Relaxed structures from a DFT study of the O vacancy at the threading edge (a-type) dislocation in ZnO (P63mc)

They can include metastable forms and reference structures, such as a clean host or a free molecule. Learned potentials proposed many of the starting structures, and made any amorphous part.

The defect in the dipole's cell (O339Zn340, charge +1, net moment 1 μB), relaxed in r2SCAN:
679
Lattice="27.3351 0 0 1.646 28.0585 -0.0001 0 0 10.4225" pbc="T T T"
Zn 19.65 0.174 0.004
Zn 16.278 0.255 0.006
Zn 12.835 0.453 0.001
Zn 19.806 16.949 0.01
Zn 13.841 17.526 0.002
Zn 10.772 17.683 0
Zn 18.63 20.083 0.048
Zn 23.958 20.163 0.045
Zn 15.532 20.325 0.033
Zn 27.025 20.354 0.003
Zn 9.244 20.536 0.003
Zn 12.422 20.457 0.014
Zn 14.282 23.138 0.022
Zn 10.973 23.251 0.007
Zn 19.62 25.508 0.025
Zn 23 25.515 0.01
Zn 26.451 25.686 0.001
Zn 16.141 25.754 0.019
Zn 12.728 25.915 0.009
Zn 9.348 26 0
Zn 21.405 22.72 0.063
Zn 17.461 23.055 0.148
O 27.64 8.659 1.949
O 3.334 8.901 1.938
O 9.099 9.196 1.937
O 6.168 9.28 1.92
O 19.758 11.274 1.948
O 22.862 11.287 1.947
O 25.924 11.468 1.946
O 1.595 11.721 1.944
O 10.726 11.946 1.942
O 4.549 12.015 1.933
O 7.66 12.114 1.941
O 21.301 14.088 1.933
O 18.265 14.229 1.945
O 24.328 14.268 1.941
O 2.984 14.792 1.946
O 6.081 14.923 1.949
O 22.762 17.053 1.943
O 16.882 17.352 1.946
O 19.648 0.14 1.994
O 16.276 0.213 1.999
O 23.029 0.179 1.988
O 26.475 0.336 1.98
O 12.849 0.41 1.994
O 2.594 0.524 1.981
O 9.418 0.617 1.992
O 6.021 0.657 1.988
O 17.974 2.892 1.981
O 21.337 2.869 1.977
O 24.723 2.933 1.974
O 14.594 3.004 1.982
O 0.822 3.088 1.973
O 11.165 3.215 1.985
O 4.278 3.304 1.981
O 7.718 3.448 1.997
O 19.674 5.614 1.967
O 23.005 5.626 1.965
O 16.345 5.684 1.969
O 26.36 5.721 1.962
O 12.985 5.835 1.97
O 2.428 5.906 1.963
O 9.549 6.115 1.981
O 5.9 6.227 1.983
O 21.324 8.419 1.955
O 18.141 8.464 1.957
O 24.507 8.486 1.952
O 15.005 8.613 1.957
O 11.956 8.828 1.95
O 16.69 11.428 1.952
O 13.679 11.666 1.951
O 15.278 14.512 1.954
O 27.319 14.552 1.95
O 12.282 14.74 1.953
O 9.218 14.904 1.952
O 19.817 17.014 1.959
O 25.707 17.376 1.954
O 1.395 17.587 1.956
O 13.866 17.553 1.967
O 4.496 17.718 1.956
O 10.789 17.697 1.963
O 7.648 17.755 1.96
O 18.762 20.146 1.995
O 23.824 20.152 2.003
O 15.619 20.337 1.994
O 26.97 20.346 1.968
O 2.817 20.471 1.965
O 6.035 20.536 1.967
O 9.26 20.533 1.971
O 12.463 20.462 1.98
O 17.765 22.888 2.039
O 24.833 22.894 1.993
O 14.356 23.109 2.004
O 28.268 23.098 1.981
O 4.31 23.226 1.976
O 10.997 23.234 1.987
O 7.657 23.272 1.979
O 19.61 25.467 2.021
O 22.981 25.465 2.006
O 16.178 25.675 2.007
O 26.441 25.651 1.99
O 2.556 25.836 1.982
O 12.746 25.884 1.998
O 5.97 25.963 1.982
O 9.356 25.98 1.988
O 21.311 22.623 2.064
Zn 19.652 2.033 2.6
Zn 16.259 2.111 2.602
Zn 23.046 2.072 2.596
Zn 26.477 2.223 2.593
Zn 12.831 2.307 2.601
Zn 2.596 2.414 2.593
Zn 9.391 2.517 2.6
Zn 6.025 2.554 2.598
Zn 21.343 4.748 2.593
Zn 17.995 4.772 2.595
Zn 24.704 4.813 2.589
Zn 14.632 4.885 2.594
Zn 0.766 4.965 2.587
Zn 11.214 5.095 2.595
Zn 4.218 5.181 2.594
Zn 7.711 5.355 2.598
Zn 16.528 7.545 2.595
Zn 19.721 7.481 2.594
Zn 22.936 7.493 2.591
Zn 26.128 7.577 2.589
Zn 1.91 7.721 2.585
Zn 13.404 7.67 2.592
Zn 4.904 7.922 2.585
Zn 10.378 7.851 2.592
Zn 18.175 10.318 2.593
Zn 21.315 10.273 2.591
Zn 24.453 10.339 2.589
Zn 15.099 10.468 2.591
Zn 27.519 10.513 2.585
Zn 3.186 10.749 2.576
Zn 12.092 10.682 2.584
Zn 9.142 11.031 2.598
Zn 6.128 11.103 2.591
Zn 19.74 13.113 2.589
Zn 22.874 13.126 2.587
Zn 16.671 13.275 2.587
Zn 25.926 13.316 2.581
Zn 13.689 13.523 2.586
Zn 1.579 13.575 2.581
Zn 10.693 13.788 2.593
Zn 4.574 13.852 2.59
Zn 7.642 13.949 2.598
Zn 21.308 15.903 2.568
Zn 18.218 16.063 2.576
Zn 24.359 16.103 2.578
Zn 15.29 16.366 2.596
Zn 27.306 16.405 2.593
Zn 2.992 16.64 2.592
Zn 12.272 16.588 2.599
Zn 6.082 16.77 2.597
Zn 9.198 16.75 2.6
Zn 20.031 18.822 2.6
Zn 22.55 18.851 2.613
Zn 17.079 19.189 2.59
Zn 25.509 19.218 2.589
Zn 1.272 19.44 2.59
Zn 13.986 19.401 2.608
Zn 4.445 19.574 2.593
Zn 7.644 19.612 2.597
Zn 10.835 19.551 2.601
Zn 19.466 21.92 2.622
Zn 23.178 21.943 2.632
Zn 26.611 22.186 2.593
Zn 2.656 22.331 2.592
Zn 12.633 22.318 2.612
Zn 5.994 22.401 2.596
Zn 9.312 22.397 2.602
Zn 21.303 24.581 2.622
Zn 24.765 24.78 2.602
Zn 14.402 24.991 2.62
Zn 28.215 24.975 2.598
Zn 4.294 25.102 2.597
Zn 7.664 25.146 2.602
Zn 11.021 25.109 2.609
Zn 19.596 27.385 2.613
Zn 22.995 27.374 2.607
Zn 26.439 27.541 2.6
Zn 16.16 27.58 2.615
Zn 2.558 27.722 2.596
Zn 5.981 27.849 2.598
Zn 12.728 27.776 2.608
Zn 9.352 27.865 2.604
Zn 15.973 22.155 2.665
Zn 17.844 24.799 2.655
Zn 7.605 8.359 2.764
O 1.901 7.72 4.547
O 4.882 7.918 4.537
O 27.527 10.502 4.55
O 3.192 10.749 4.543
O 9.116 10.972 4.549
O 6.145 11.057 4.537
O 19.734 13.114 4.55
O 22.878 13.125 4.548
O 25.946 13.3 4.547
O 4.591 13.833 4.548
O 21.31 15.903 4.522
O 18.19 16.043 4.534
O 24.39 16.078 4.538
O 19.65 2.046 4.589
O 16.259 2.123 4.592
O 23.043 2.09 4.584
O 26.474 2.246 4.58
O 12.833 2.319 4.591
O 2.596 2.432 4.583
O 9.398 2.515 4.595
O 6.025 2.553 4.591
O 17.996 4.784 4.576
O 21.341 4.762 4.573
O 24.7 4.83 4.57
O 14.635 4.897 4.577
O 0.762 4.982 4.57
O 11.216 5.106 4.583
O 4.225 5.198 4.581
O 7.725 5.314 4.599
O 16.53 7.548 4.561
O 19.72 7.488 4.561
O 22.931 7.5 4.559
O 26.121 7.581 4.554
O 13.405 7.669 4.556
O 10.379 7.847 4.55
O 7.582 8.044 4.603
O 18.17 10.317 4.556
O 21.313 10.276 4.554
O 24.455 10.337 4.552
O 15.089 10.458 4.556
O 12.081 10.675 4.552
O 16.652 13.261 4.551
O 13.67 13.51 4.556
O 1.595 13.565 4.551
O 10.673 13.763 4.555
O 7.64 13.924 4.552
O 15.272 16.352 4.567
O 27.321 16.392 4.563
O 3.006 16.627 4.559
O 12.258 16.574 4.567
O 9.192 16.737 4.563
O 6.088 16.758 4.56
O 19.854 18.806 4.559
O 22.724 18.83 4.572
O 17.007 19.18 4.555
O 25.577 19.211 4.557
O 1.302 19.431 4.565
O 13.964 19.395 4.581
O 10.829 19.545 4.575
O 4.456 19.569 4.567
O 7.646 19.608 4.571
O 19.454 21.908 4.641
O 23.163 21.928 4.64
O 16.015 22.171 4.648
O 26.607 22.189 4.595
O 2.655 22.339 4.582
O 12.647 22.323 4.601
O 5.995 22.409 4.581
O 9.319 22.403 4.586
O 21.297 24.588 4.624
O 17.844 24.786 4.642
O 24.758 24.798 4.6
O 14.413 24.998 4.611
O 28.209 24.993 4.59
O 4.292 25.117 4.586
O 11.029 25.119 4.597
O 7.667 25.158 4.588
O 19.592 27.393 4.609
O 22.992 27.388 4.603
O 16.162 27.586 4.607
O 26.435 27.563 4.59
O 2.556 27.743 4.586
O 12.734 27.784 4.599
O 5.981 27.861 4.588
O 9.356 27.874 4.593
Zn 5.961 6.287 5.137
Zn 19.789 16.93 5.144
Zn 16.274 0.248 5.216
Zn 19.651 0.174 5.216
Zn 23.035 0.214 5.207
Zn 12.841 0.441 5.211
Zn 26.481 0.37 5.202
Zn 2.597 0.553 5.2
Zn 9.413 0.631 5.207
Zn 6.018 0.671 5.203
Zn 17.974 2.917 5.203
Zn 21.34 2.894 5.201
Zn 14.59 3.029 5.2
Zn 24.727 2.96 5.194
Zn 0.827 3.115 5.19
Zn 11.158 3.238 5.195
Zn 4.284 3.333 5.189
Zn 7.715 3.434 5.195
Zn 19.674 5.626 5.192
Zn 23.008 5.637 5.188
Zn 16.34 5.693 5.188
Zn 26.369 5.729 5.177
Zn 12.969 5.843 5.174
Zn 2.452 5.915 5.16
Zn 9.513 6.135 5.153
Zn 21.324 8.417 5.193
Zn 18.141 8.459 5.194
Zn 24.508 8.479 5.189
Zn 15.004 8.601 5.192
Zn 27.637 8.644 5.185
Zn 11.959 8.817 5.189
Zn 3.317 8.896 5.181
Zn 9.07 9.144 5.205
Zn 6.163 9.245 5.191
Zn 19.754 11.261 5.197
Zn 22.867 11.273 5.194
Zn 16.677 11.409 5.194
Zn 25.935 11.446 5.19
Zn 13.668 11.649 5.191
Zn 1.599 11.707 5.185
Zn 10.706 11.917 5.191
Zn 4.558 11.995 5.186
Zn 7.656 12.094 5.198
Zn 21.303 14.068 5.2
Zn 18.241 14.197 5.194
Zn 24.356 14.23 5.193
Zn 15.256 14.486 5.191
Zn 27.339 14.528 5.188
Zn 12.26 14.717 5.198
Zn 3.001 14.775 5.192
Zn 6.085 14.911 5.199
Zn 9.208 14.89 5.201
Zn 22.799 16.961 5.177
Zn 16.855 17.324 5.209
Zn 25.735 17.356 5.202
Zn 13.84 17.532 5.21
Zn 1.418 17.574 5.201
Zn 4.506 17.712 5.204
Zn 10.775 17.687 5.21
Zn 7.645 17.751 5.206
Zn 18.568 20.166 5.182
Zn 24.016 20.187 5.195
Zn 15.558 20.321 5.231
Zn 27.037 20.352 5.209
Zn 2.841 20.478 5.206
Zn 6.04 20.543 5.207
Zn 9.252 20.537 5.211
Zn 12.435 20.461 5.219
Zn 21.321 22.694 5.226
Zn 24.86 22.941 5.234
Zn 14.341 23.131 5.241
Zn 28.278 23.124 5.212
Zn 4.313 23.245 5.208
Zn 10.991 23.249 5.218
Zn 7.656 23.287 5.209
Zn 19.619 25.513 5.24
Zn 22.993 25.505 5.225
Zn 16.162 25.713 5.239
Zn 26.45 25.688 5.212
Zn 2.56 25.866 5.206
Zn 12.738 25.907 5.22
Zn 5.971 25.984 5.206
Zn 9.352 25.998 5.211
Zn 17.779 22.923 5.276
Zn 21.282 19.599 5.539
O 3.334 8.9 7.149
O 9.099 9.195 7.148
O 6.168 9.279 7.131
O 4.549 12.013 7.144
O 19.794 16.907 7.09
O 22.78 16.973 7.127
O 18.543 20.155 7.139
O 19.648 0.148 7.206
O 16.277 0.22 7.208
O 23.032 0.186 7.198
O 26.477 0.339 7.192
O 12.848 0.413 7.205
O 2.595 0.526 7.192
O 9.418 0.618 7.204
O 6.022 0.658 7.199
O 17.974 2.895 7.191
O 21.338 2.872 7.188
O 24.724 2.936 7.185
O 14.593 3.005 7.193
O 0.823 3.089 7.184
O 11.164 3.216 7.195
O 4.279 3.305 7.192
O 7.718 3.448 7.208
O 19.675 5.614 7.178
O 23.005 5.626 7.176
O 16.344 5.684 7.18
O 26.361 5.72 7.173
O 12.984 5.834 7.181
O 2.429 5.905 7.174
O 9.548 6.115 7.192
O 5.901 6.226 7.194
O 21.324 8.417 7.166
O 18.141 8.461 7.168
O 24.508 8.483 7.163
O 15.003 8.608 7.167
O 27.641 8.656 7.16
O 11.955 8.826 7.161
O 19.758 11.267 7.158
O 22.863 11.281 7.156
O 16.685 11.416 7.161
O 25.928 11.459 7.158
O 1.596 11.718 7.154
O 13.676 11.663 7.162
O 10.724 11.944 7.152
O 7.659 12.113 7.152
O 21.303 14.081 7.151
O 18.25 14.199 7.152
O 24.341 14.246 7.154
O 15.272 14.503 7.164
O 27.323 14.544 7.159
O 12.279 14.737 7.163
O 2.987 14.789 7.156
O 6.081 14.922 7.16
O 9.217 14.902 7.162
O 16.873 17.343 7.181
O 25.713 17.371 7.173
O 13.855 17.549 7.176
O 1.404 17.584 7.167
O 4.5 17.718 7.168
O 10.783 17.696 7.174
O 7.647 17.755 7.17
O 24.019 20.182 7.156
O 15.538 20.345 7.193
O 27.045 20.359 7.174
O 2.845 20.477 7.173
O 6.042 20.54 7.175
O 9.251 20.536 7.18
O 12.431 20.466 7.185
O 21.335 22.683 7.215
O 24.85 22.916 7.215
O 14.354 23.116 7.22
O 28.276 23.107 7.192
O 4.314 23.23 7.187
O 10.995 23.238 7.198
O 7.658 23.275 7.189
O 19.617 25.484 7.237
O 22.987 25.482 7.221
O 16.179 25.678 7.231
O 26.444 25.658 7.201
O 2.558 25.84 7.192
O 12.746 25.886 7.21
O 5.971 25.965 7.193
O 9.356 25.982 7.199
O 17.81 22.882 7.272
O 21.255 19.835 7.396
Zn 19.659 18.678 7.745
Zn 19.517 21.829 7.741
Zn 19.652 2.038 7.812
Zn 16.259 2.115 7.813
Zn 23.047 2.076 7.808
Zn 26.478 2.226 7.805
Zn 12.831 2.309 7.811
Zn 2.597 2.415 7.805
Zn 9.39 2.518 7.81
Zn 6.026 2.554 7.809
Zn 21.344 4.75 7.804
Zn 17.995 4.774 7.806
Zn 24.705 4.814 7.801
Zn 14.632 4.886 7.805
Zn 0.766 4.965 7.798
Zn 11.213 5.095 7.806
Zn 4.219 5.181 7.806
Zn 7.711 5.355 7.809
Zn 16.528 7.544 7.806
Zn 19.721 7.481 7.805
Zn 22.936 7.492 7.803
Zn 26.129 7.576 7.8
Zn 1.911 7.719 7.798
Zn 13.402 7.668 7.804
Zn 4.905 7.922 7.796
Zn 10.377 7.85 7.803
Zn 18.174 10.314 7.805
Zn 21.316 10.27 7.803
Zn 24.454 10.335 7.802
Zn 15.094 10.461 7.803
Zn 27.524 10.507 7.798
Zn 3.188 10.747 7.787
Zn 12.09 10.68 7.795
Zn 9.141 11.029 7.809
Zn 6.128 11.102 7.802
Zn 19.739 13.106 7.799
Zn 22.875 13.119 7.799
Zn 16.658 13.259 7.802
Zn 25.939 13.303 7.8
Zn 13.682 13.518 7.798
Zn 1.584 13.571 7.792
Zn 4.577 13.85 7.801
Zn 10.69 13.785 7.804
Zn 7.642 13.946 7.809
Zn 21.299 15.899 7.81
Zn 18.198 16.021 7.806
Zn 24.386 16.068 7.809
Zn 15.271 16.354 7.804
Zn 27.32 16.396 7.798
Zn 3 16.635 7.804
Zn 12.262 16.584 7.809
Zn 9.194 16.747 7.811
Zn 6.084 16.767 7.809
Zn 22.876 18.75 7.789
Zn 16.96 19.197 7.84
Zn 25.619 19.225 7.829
Zn 1.321 19.436 7.809
Zn 13.935 19.398 7.823
Zn 10.816 19.549 7.815
Zn 4.461 19.573 7.808
Zn 7.643 19.61 7.81
Zn 23.177 21.909 7.762
Zn 16.012 22.164 7.792
Zn 26.617 22.187 7.797
Zn 2.659 22.335 7.802
Zn 12.636 22.319 7.811
Zn 5.995 22.404 7.806
Zn 9.313 22.399 7.81
Zn 21.307 24.582 7.828
Zn 17.852 24.777 7.829
Zn 24.765 24.792 7.821
Zn 14.404 24.993 7.829
Zn 28.216 24.98 7.81
Zn 4.294 25.105 7.808
Zn 7.664 25.148 7.813
Zn 11.022 25.111 7.819
Zn 19.596 27.392 7.825
Zn 22.995 27.384 7.817
Zn 26.44 27.547 7.811
Zn 16.162 27.583 7.816
Zn 2.559 27.725 7.807
Zn 12.728 27.778 7.816
Zn 5.982 27.851 7.809
Zn 9.353 27.866 7.815
Zn 7.604 8.357 7.975
Zn 21.183 20.074 9.52
O 4.881 7.919 9.749
O 6.144 11.058 9.748
O 19.775 18.711 9.693
O 22.671 18.894 9.748
O 19.894 21.568 9.738
O 19.649 2.046 9.801
O 16.261 2.128 9.803
O 23.044 2.092 9.796
O 26.474 2.246 9.792
O 12.832 2.326 9.802
O 2.596 2.433 9.795
O 9.397 2.517 9.806
O 6.024 2.554 9.803
O 17.996 4.786 9.787
O 21.341 4.762 9.785
O 24.7 4.831 9.782
O 14.636 4.9 9.789
O 0.762 4.983 9.781
O 11.216 5.109 9.794
O 4.225 5.199 9.793
O 7.724 5.315 9.81
O 16.53 7.549 9.772
O 19.72 7.489 9.773
O 22.932 7.501 9.77
O 26.121 7.583 9.765
O 1.899 7.722 9.759
O 13.405 7.67 9.768
O 10.379 7.848 9.762
O 7.582 8.045 9.815
O 18.17 10.317 9.768
O 21.315 10.277 9.766
O 24.454 10.34 9.764
O 15.089 10.458 9.768
O 27.521 10.509 9.763
O 3.19 10.75 9.754
O 12.081 10.676 9.764
O 9.115 10.973 9.76
O 19.735 13.111 9.759
O 22.879 13.127 9.758
O 16.653 13.261 9.766
O 25.928 13.318 9.765
O 13.672 13.511 9.769
O 1.589 13.567 9.762
O 4.588 13.833 9.759
O 10.672 13.762 9.766
O 7.638 13.923 9.763
O 21.306 15.913 9.757
O 18.212 16.039 9.763
O 24.328 16.122 9.767
O 15.275 16.354 9.774
O 27.305 16.392 9.769
O 2.998 16.626 9.77
O 12.257 16.572 9.778
O 9.189 16.735 9.775
O 6.083 16.757 9.772
O 17.002 19.213 9.814
O 25.545 19.221 9.801
O 1.29 19.429 9.785
O 13.951 19.391 9.799
O 10.82 19.541 9.789
O 4.45 19.567 9.782
O 7.64 19.605 9.784
O 23.178 21.907 9.805
O 15.941 22.162 9.809
O 26.616 22.187 9.801
O 2.655 22.336 9.794
O 12.617 22.316 9.805
O 5.992 22.406 9.792
O 9.308 22.4 9.796
O 21.303 24.587 9.849
O 17.837 24.786 9.842
O 24.759 24.792 9.82
O 14.406 25.003 9.826
O 28.211 24.993 9.802
O 4.291 25.116 9.797
O 11.024 25.12 9.808
O 7.664 25.158 9.8
O 19.589 27.388 9.825
O 22.993 27.394 9.814
O 16.161 27.608 9.812
O 26.435 27.562 9.803
O 2.556 27.743 9.798
O 12.733 27.789 9.81
O 5.98 27.862 9.799
O 9.354 27.875 9.805
Zn 5.96 6.288 10.349
Zn 23.037 0.217 10.419
Zn 26.48 0.37 10.413
Zn 2.597 0.554 10.412
Zn 9.41 0.635 10.419
Zn 6.017 0.672 10.415
Zn 17.975 2.921 10.415
Zn 21.34 2.895 10.412
Zn 14.591 3.032 10.411
Zn 24.728 2.961 10.406
Zn 0.827 3.116 10.402
Zn 11.156 3.241 10.407
Zn 4.284 3.334 10.401
Zn 7.714 3.435 10.407
Zn 19.675 5.627 10.404
Zn 23.009 5.638 10.4
Zn 16.34 5.694 10.4
Zn 26.369 5.731 10.389
Zn 12.969 5.844 10.386
Zn 2.451 5.917 10.371
Zn 9.512 6.136 10.365
Zn 21.325 8.418 10.404
Zn 18.141 8.459 10.406
Zn 24.508 8.481 10.401
Zn 15.004 8.601 10.404
Zn 27.635 8.649 10.397
Zn 11.959 8.818 10.401
Zn 3.316 8.898 10.393
Zn 9.069 9.145 10.416
Zn 6.162 9.245 10.402
Zn 19.755 11.261 10.408
Zn 22.867 11.277 10.407
Zn 16.677 11.408 10.408
Zn 25.929 11.459 10.401
Zn 13.668 11.65 10.402
Zn 1.598 11.708 10.397
Zn 10.705 11.917 10.403
Zn 4.557 11.995 10.398
Zn 7.655 12.094 10.41
Zn 21.304 14.072 10.402
Zn 18.245 14.194 10.409
Zn 24.336 14.264 10.402
Zn 15.258 14.489 10.405
Zn 27.335 14.531 10.404
Zn 12.259 14.716 10.41
Zn 2.998 14.774 10.405
Zn 6.082 14.91 10.411
Zn 9.206 14.888 10.414
Zn 22.737 17.064 10.413
Zn 16.866 17.323 10.398
Zn 25.719 17.353 10.41
Zn 1.407 17.569 10.415
Zn 4.5 17.71 10.416
Zn 7.642 17.748 10.419
Zn 2.835 20.476 10.421
Zn 6.035 20.542 10.421
Zn 24.861 22.921 10.42
Zn 28.28 23.123 10.421
Zn 4.311 23.245 10.418
Zn 7.649 23.288 10.421
Zn 2.561 25.867 10.418
Zn 5.969 25.985 10.417
